{"compound": "GaN grown in a hydrogen ambient (10^−2 bar, 1350 °C, anion share 1) with Mg at a doping level of 10^17 cm⁻³ and given a post-growth anneal at 800 °C", "method": "VASP (PBEsol with hybrid band edges)", "remark": "hydrogen from H2 or its compound with the anion, whichever gives it the lower chemical potential", "acceptor level [eV]": 0.529}
{"compound": "Cu2O grown in a hydrogen ambient (10^0 bar, 900 °C, anion share 0.65) with Li at a doping level of 10^19.6 cm⁻³", "method": "VASP (PBEsol with hybrid band edges)", "remark": "hydrogen from H2 or its compound with the anion, whichever gives it the lower chemical potential", "acceptor level [eV]": 0.145, "log10 of the compensating charge per cm³": 19.18, "log10 of the solubility per cm³": 21.02, "supersaturation [eV]": -0.330}